{"compound": "free-standing (110) slab of polar orthorhombic (Pca21) ZrO2 with 8 cation layers", "system": "polar along c, each face carrying 1 HCl per 37 Å² surface cell", "method": "one-shot HSE06 on r2SCAN+rVV10 orbitals and geometries", "remark": "not checked against measurements", "γ_surf (mean of both faces, relative to the crystal and free HCl at 0 K) [J m-2]": 0.45, "relative energy (references: bulk monoclinic P21/c and free HCl, 0 K) [meV per cation]": 193.2, "energy of the parent bulk crystal relative to the bulk monoclinic (P21/c) phase [meV per cation]": 62.4, "adsorption energy per HCl relative to the bare film (negative if favorable) [eV]": -2.506}
{"compound": "a free-standing (001) film of 6 cation layers cut from antipolar orthorhombic (Pbca) Hf0.5Zr0.5O2", "system": "indexed on a 10.0 × 5.2 × 5.1 Å cell, Hf and Zr in alternate planes, at -1.5% biaxial strain, bare", "method": "r2SCAN on r2SCAN+rVV10 geometries", "remark": "not checked against measurements", "γ_surf (mean of both faces, relative to the equally strained crystal) [J m-2]": 1.85, "energy above the unstrained bulk P21/c phase [meV per cation]": 562.0, "parent-crystal energy at the film's strain, referenced to the bulk monoclinic P21/c phase at zero strain [meV per cation]": 71.5, "size of the vacuum-level shift from one face to the other [eV]": 0.00}
{"compound": "free-standing (110) slab of polar orthorhombic (Pca21) HfO2 with 8 cation layers", "system": "polar along c, each face carrying 1 H2O per 36 Å² surface cell", "method": "r2SCAN on r2SCAN+rVV10 geometries", "remark": "the same calculation in r2SCAN+rVV10 missed its lab check", "γ_surf (mean of both faces, relative to the crystal and free H2O at 0 K) [J m-2]": 0.82, "adsorption energy per H2O relative to the bare film (negative if favorable) [eV]": -2.280}